Simulation summary

When Pnma platinum monogermanide (011)/Pbcn MgTe2O5(010) is calculated with r2SCAN+rVV10, the d_min (film–substrate) is 1.91 angstrom and the dipole-induced potential shift at the interface is 0.660 eV. We ran r2SCAN+rVV10 on F-43m ZnS(110) on R-3 TiNb3O6(10-11) and found that its work of separation is 0.859 J/m2, its d_min (film–substrate) is 2.04 angstrom and its dipole-induced potential shift at the interface is 1.14 eV. We ran HSE06 with r2SCAN's spin-orbit shift on a MoSTe/platinum diselenide heterobilayer and found that its calculated Eg(bottom layer) is 1.74 eV and its calculated Eg(top layer) is 1.49 eV. We ran r2SCAN+rVV10 with HSE06 band edges on monolayer Sb2Te3 on Cd(0001) (remark: this method failed a lab check: a barrier's change between two contacts, against spectra) and found that its ΦBn is -0.308 eV and its ΦBp is 1.04 eV. We ran r2SCAN+rVV10 on Fm-3m aluminum(100)/Fm-3m magnesium oxide (100) (remark: this method failed a lab check: work of separation) and found that its work of separation is 0.549 J/m2. When Fm-3m nickel(110)/Pm-3m cesium chloride (110) is calculated with r2SCAN+rVV10 with HSE06 band edges (remark: this method failed a lab check: a barrier's change between two metals on one substrate), the ΦBn is 1.83 eV and the ΦBp is 4.76 eV. When P-4m2 Si3Ge(210) [diamond structure (310)]/R-3m KNdS2(10-14) is calculated with r2SCAN+rVV10, the work of separation is 0.617 J/m2, the d_min (film–substrate) is 2.20 angstrom and the dipole-induced potential shift at the interface is 1.44 eV. We ran r2SCAN+rVV10 with HSE06 band edges on F-43m beryllium telluride (111)B/P21/m PbTi3O7(001) and found that its valence band step from the substrate to the film is 2.50 eV and its conduction band step from the substrate to the film is 1.60 eV. When TiNiCu [I4mm] (partner: Zn(0001)) is calculated with a learned potential, on a structure that it relaxed and DFT didn't, the work of adhesion to Zn(0001) from a machine-learning potential (structure relaxed with the potential, not with DFT) is 2.66 J/m2, the wetting ratio with Zn(0001) from a machine-learned potential (structure relaxed with that potential, not with DFT) is 2.21 and the γ_int with Zn(0001) (MLIP energy and relaxation, not DFT-relaxed) is 0.12 J/m2. When Pnma germanium monosulfide (100)/Ibam silicon diselenide (100) is calculated with r2SCAN+rVV10 with HSE06 band edges, the valence band step from the substrate to the film is 1.14 eV and the conduction band step from the substrate to the film is 0.172 eV. When bilayer LuTe3 is calculated with r2SCAN+rVV10 (remark: this method failed a lab check: work of separation), the work of separation is 0.385 J/m2. When I41/amd tungsten monoboride (001)/Fm-3m copper(100), lattice match 4 is calculated with r2SCAN+rVV10, the work of separation is 3.89 J/m2, the d_min (film–substrate) is 1.98 angstrom and the contact potential difference is 0.0943 eV.